tetragonal caesium tetrafluoroargentate(III) (CsAgF4) in I4/mcm by r2SCAN meta-GGA -> magnetic moment 0.00 μB/atom
tetragonal CoBa2Si2O7 in P-421m by r2SCAN meta-GGA (remark: the magnetic order is undecided) -> magnetic moment 0.00 μB/atom
rhombohedral Mg2Li11N5 in R3m by r2SCAN meta-GGA -> magnetic moment 0.00 μB/atom
rhombohedral MoCrF6 in R-3 by r2SCAN+U -> magnetic moment 0.00 μB/atom
cubic SnIrRuLu in F-43m by r2SCAN meta-GGA -> magnetic moment 0.00 μB/atom
trigonal Zr2InAgS6 in P-31m by HSE06 hybrid DFT -> magnetic moment 0.00 μB/atom
tetragonal HgCsAsS4 in I-4 by r2SCAN+rVV10 -> magnetic moment 0.00 μB/atom
rhombohedral Al5NiYSi in R3m by GGA-PBE -> magnetic moment 0.00 μB/atom
orthorhombic In2PtK in Cmcm by r2SCAN meta-GGA -> magnetic moment 0.00 μB/atom
trigonal AgNdTe2 in P-3m1 by HSEsol (remark: 4f moments left out) -> magnetic moment 0.00 μB/atom
orthorhombic In3Ni5 in Cmcm by r2SCAN meta-GGA -> magnetic moment 0.00 μB/atom
Hg3TiS2F6 in P-3m1 by r2SCAN+rVV10 -> magnetic moment 0.00 μB/atom
rhombohedral CrLi2O3 in R-3c by r2SCAN+U -> magnetic moment 0.33 μB/atom
monoclinic ordered BiI1.5Cl1.5 in C2/c by r2SCAN+rVV10 -> magnetic moment 0.00 μB/atom
orthorhombic Cu3KSe3 in Fmmm by r2SCAN+rVV10 -> magnetic moment 0.00 μB/atom
triclinic calcium tantalum oxynitride (CaTaO2N) in P1 by HSE06 hybrid DFT -> magnetic moment 0.00 μB/atom